Compound; Symmetry; Functional; Remark; Result; experiment
Sc2MgNi2; Immm; DFT (r2SCAN); -; "real dielectric function ε1(633 nm) -2.8; imaginary relative permittivity (2nk) at 633 nm 19"; -
Ce4YN5; I4/mmm; DFT (r2SCAN); -; "shortest Y–N bond length 2.44 Å; shortest Ce–N bond length 2.47 Å"; -
ZrTiAsP; P-6m2, hexagonal; DFT (r2SCAN); -; ⟨ε2^inter⟩ (800–2500 nm) 35; -
L21 GdAu2In; -; DFT (r2SCAN); -; "Gd 5d orbital occupancy per atom 2.3; EF-referenced center of mass of the occupied Gd 5d partial DOS -3.01 eV; Gd 4f orbital occupancy per atom 7.1; EF-referenced center of mass of the occupied Gd 4f partial DOS -5.55 eV; Au 5d orbital occupancy per atom 9.6; EF-referenced center of mass of the occupied Au 5d partial DOS -4.77 eV"; -
intermetallic Mg2Rh3Sn2; R-3m, rhombohedral; DFT (r2SCAN); -; "shortest Rh–Sn bond length 2.62 Å; shortest Mg–Rh bond length 2.75 Å"; -
MnPt3; P63/mmc; r²SCAN+SOC; -; "magneto-crystalline anisotropy energy density K_MCA -0.41 MJ/m³; magnetocrystalline anisotropy energy -0.16 meV per magnetic atom; spin magnetisation 0.91 T"; MnPt3 (Cu3Au (L1_2) type, Pm-3m): saturation magnetisation = 0.804 T (80 K)
intermetallic V2NiPd6; Fmmm, orthorhombic; DFT (r2SCAN); -; E_form -0.24 eV/atom; -
MnAsF2; Pm; r²SCAN+U+rVV10; -; E_form -2.00 eV/atom; -
intermetallic Cr3Mn2Ga2; R-3m, rhombohedral; DFT (r2SCAN); -; "⟨V_Bader⟩(Cr) 13.3 Å3; ⟨V_Bader⟩(Mn) 13.3 Å3; ⟨V_Bader⟩(Ga) 16.2 Å3"; -
aluminum neptunium fluoride AlNpF6; Fm-3m, cubic; r²SCAN+U; -; "average Al Bader charge 2.65 e; average Np Bader charge 2.43 e; average F Bader charge -0.85 e"; -
intermetallic Ca3GaSn12; P4/mmm, tetragonal; DFT (r2SCAN); -; "interband ε2 at 0.5 eV 210; interband ε2 at 0.75 eV 189; interband ε2 at 1 eV 108; interband ε2 at 1.25 eV 57; interband ε2 at 1.5 eV 38; interband ε2 at 2 eV 20"; -
Li3Pr2(BO3)3; P21/c, monoclinic; DFT (r2SCAN); 4f levels left out; "dE_g/dP 24.5 meV/GPa; computed volumetric deformation potential of the energy gap -2.56 eV; computed slope of the minimum direct gap vs. ln(V/V0) -2.45 eV; bulk modulus B 104 GPa"; -